Simulation summary

Compound	Space group	System	Theory	Remark	Result
NbVO5	Pnma	Au substituting for V, 1 in 4	vdW-DF-cx	-	maximum local spin moment 0.002 μB
Au1 La1 S2 (0 0 1)	No. 51	t_film = 5.8 Å	r2SCAN+rVV10+SOC	doubtful: it includes the strain energy of another functional's geometry	surface formation energy 0.4 J/m^2
Co1 Cu5 Y6	No. 12	Au_Cu (site 2 of 3), on 1 of 10 sublattice sites	HSE	-	substitution energy E_sub -1.2 eV
CaLa3Pt2	Pmc21	neutral Ca-on-Pt antisite (next to 2 Ca and 5 La), 24-atom cell	GGA-PBEsol	-	density of states N(E) averaged over approximately EF ± 0.4 eV 0.991 states/eV per atom
Ag1 Ga1 Se4 Zn2	No. 6	In_Ga, on 1 of 4 sublattice sites	r²SCAN	-	substitution energy E_sub -0.1 eV
Ru3RhPt	P3m1	-	r²SCAN	-	density of states N(E) averaged over approximately EF ± 0.4 eV 1.049 states/eV per atom
Ga4AlP4Sb	Cm	(010) surface, 3.9 Å film	HISS+SOC	-	ionization potential 6.1 eV
Ca2MgV2O8	R-3m	-	HSE	-	theoretical density 3.413 g/cc; mean distance to the closest neighbouring atom 1.804 Å; cell parameter a 5.597 Å; lattice constant c 17.99 Å; avg. distance from Ca to its 4 NNs 2.288 Å; avg. distance from Mg to its 4 NNs 2.286 Å